Simulation summary

With DFT (r2SCAN), we obtain for Mo at the Σ5 (310)[001] symmetric tilt grain boundary in fcc Ir (substituting for Ir 2.9 Å from the boundary plane, one solute atom per 0.94 nm²) (remark: this method missed its lab check) a ΔE$_{seg}$ (bulk Ir substitutional reference, negative = exothermic segregation) of 0.09 eV.
With RPBE, we obtain for Ti at the coincidence interface between Ir(111) and Ti-terminated TiN(111) (1 solute per 1.02 nm², 16:13 surface unit cell match, twist angle 13.9°, TiN strain 0.8% and 0.8%) (remark: not checked against measurements; an idealized interface, with no sites tried inside the TiN) an E$_{seg}$ at the most favorable segregation site, relative to a substitutional site in bulk Ir (negative if bound) of 0.15 eV.